Computed values

Q: What does hybrid DFT (HSE06) give for the N_O-v_O associate in θ-alumina (charge 0, spin 1/2, on the O site with 3 Al at a mean 1.83 Å and the O site with 4 Al at a mean 1.93 Å, about Cs symmetry, nucleus: O with 3 Al at 1.75 to 1.88 Å, 1.75 Å from the atom with the most spin, mean of 2 alike) (remark: this charge is never the stable one)?
A: The p-projected spin magnetization within the atom's PAW sphere is 0.028 electrons.

Task: estimate the hybrid DFT (HSE06) result for the Zr_Al-v_Al associate in AlN (aluminum nitride) (charge +1, spin 3/2, about Cs symmetry, nucleus: N with 3 Al at 1.87 to 1.89 Å, with the most spin, mean of 2 alike) (remark: the ground state is unsure).
Answer: p-projected spin magnetization within the atom's PAW sphere 0.522 electrons

Q: What does hybrid DFT (HSE06) give for the C_N-Mg_Si associate in beta-silicon nitride (#176) (charge 0, spin 1/2, on the N site with 3 Si at a mean 1.73 Å, about C1 symmetry, nucleus: N with 3 Si at 1.71 to 1.72 Å, 2.56 Å from the atom with the most spin)?
A: The p-projected spin magnetization within the atom's PAW sphere is 0.030 electrons.

Q: What does hybrid DFT (HSE06) give for the Al_Hf-Al_Hf associate in ordered Hf0.5Zr0.5O2 (#7) (polar orthorhombic phase, Hf and Zr in alternate (001) planes, charge -1, spin 1/2, about C1 symmetry, nucleus: O with 1 Al at 1.86 Å and 1 Zr at 2.22 Å, with the most spin) (remark: this charge is never the stable one)?
A: The p-projected spin magnetization within the atom's PAW sphere is 0.607 electrons.

Task: estimate the hybrid DFT (HSE06) result for the C_O-Sc_Hf associate in monoclinic hafnium oxide (charge +2, spin 1/2, on the O site with 3 Hf at a mean 2.08 Å, about C1 symmetry, nucleus: O with 1 C at 1.37 Å, 1 Hf at 2.17 Å and 1 Sc at 2.24 Å, 1.37 Å from the atom with the most spin).
Answer: p-projected spin magnetization within the atom's PAW sphere 0.092 electrons